Simulation summary

PdAu2Ge4 (P2/m, No. 10) by DFT-r2SCAN -> plasma frequency 5.16 eV, rms Fermi velocity 7.65 ×10⁵ m/s, resistivity times mean free path 15.0 ×10⁻¹⁶ Ω m², lowest plasma frequency 4.09 eV, highest plasma frequency 5.79 eV, resistivity times mean free path along best axis 12.0 ×10⁻¹⁶ Ω m²
DyZnGa (P63/mmc, No. 194) by DFT-r2SCAN -> plasma frequency 3.85 eV, rms Fermi velocity 5.49 ×10⁵ m/s, resistivity times mean free path 21.1 ×10⁻¹⁶ Ω m², lowest plasma frequency 2.41 eV, highest plasma frequency 4.39 eV, resistivity times mean free path along best axis 17.4 ×10⁻¹⁶ Ω m²
La9Al3O2 (P-3m1) by DFT-r2SCAN -> plasma frequency 2.86 eV, rms Fermi velocity 3.71 ×10⁵ m/s, resistivity times mean free path 23.4 ×10⁻¹⁶ Ω m², lowest plasma frequency 2.75 eV, highest plasma frequency 3.08 eV, resistivity times mean free path along best axis 19.9 ×10⁻¹⁶ Ω m²
Hf2TiGa (P4/mmm, No. 123) by DFT-r2SCAN -> plasma frequency 3.06 eV, rms Fermi velocity 3.02 ×10⁵ m/s, resistivity times mean free path 16.7 ×10⁻¹⁶ Ω m², lowest plasma frequency 2.94 eV, highest plasma frequency 3.12 eV, resistivity times mean free path along best axis 16.3 ×10⁻¹⁶ Ω m²
C14 Laves phase YbCd2 by DFT-r2SCAN -> plasma frequency 3.63 eV, rms Fermi velocity 4.30 ×10⁵ m/s, resistivity times mean free path 17.4 ×10⁻¹⁶ Ω m², lowest plasma frequency 3.33 eV, highest plasma frequency 3.77 eV, resistivity times mean free path along best axis 16.4 ×10⁻¹⁶ Ω m²
Mn3GeN (Cmcm) by DFT-r2SCAN -> plasma frequency 2.18 eV, rms Fermi velocity 2.66 ×10⁵ m/s, resistivity times mean free path 30.5 ×10⁻¹⁶ Ω m², lowest plasma frequency 2.03 eV, highest plasma frequency 2.45 eV, resistivity times mean free path along best axis 25.7 ×10⁻¹⁶ Ω m²
Ni6PtCu2 (C2/m) by DFT-r2SCAN -> plasma frequency 5.12 eV, rms Fermi velocity 3.36 ×10⁵ m/s, resistivity times mean free path 9.27 ×10⁻¹⁶ Ω m², lowest plasma frequency 4.84 eV, highest plasma frequency 5.41 eV, resistivity times mean free path along best axis 7.99 ×10⁻¹⁶ Ω m²
ordered Ca2Hg0.5Cd0.5Pb (R-3m, No. 166) by DFT-r2SCAN -> plasma frequency 1.12 eV, rms Fermi velocity 3.88 ×10⁵ m/s, resistivity times mean free path 177 ×10⁻¹⁶ Ω m², lowest plasma frequency 1.12 eV, highest plasma frequency 1.13 eV, resistivity times mean free path along best axis 176 ×10⁻¹⁶ Ω m²